DFT results

Within optB88-vdW, lithium silver chloride (LiAgCl2) (#160) is found to have a volume of 23.8 Å³/atom.
Within SevenNet-l3i5 (machine-learned potential), Co3NiTi2 intermetallic (#38) (remark: doubtful: it relaxed to a cell whose proportions differ from the given one's by over 8%) is found to have a shear modulus (Hill average) of 37.95 GPa, a Young's modulus (Hill average) of 106.8 GPa, a Poisson's ratio (Hill average) of 0.407, a longitudinal speed of sound in a polycrystal of 5.695 km/s, a transverse speed of sound in a polycrystal of 2.253 km/s and an elastic Debye temperature of 329.6 K.
Pt2Pd3Ge2Sn3 (#156) (P = 6 GPa) was studied in DFT (LDA), where its volume equals 18.5 Å³/atom.
AlB5P6 (Cm) was studied in DFT (PBE), where its energy of formation equals -0.29 eV/atom.
scandium chromium indium carbide (ScCrInC) (#187) was studied in DFT (r2SCAN), where its density of states within about 0.2 eV of the Fermi level equals 0.452 states/eV per atom, its spin polarisation near the Fermi level equals -9.67 % and its largest spin moment on one atom equals 2.352 μB.
Y3InN4 (R-3m) (+2.4% biaxial strain in the (0001) plane) was studied in DFT (PBE), where its lattice constant a equals 3.541 Å, its lattice constant c equals 32.73 Å, its density equals 6.134 g/cm³, its mean distance to the nearest neighbour equals 2.449 Å, its shortest distance from Y to its first shell of neighbours equals 2.429 Å and its longest distance from Y to its first shell of neighbours equals 2.484 Å.
zirconium hafnium oxide (Zr2HfO6) (#164) (P = 7.5 GPa) was studied in DFT (PBE), where its mean electron mass equals 0.87 m_e.
Within GFN1-xTB (tight binding), Al4P2AsSb (#8) is found to have a bulk modulus of 65 GPa.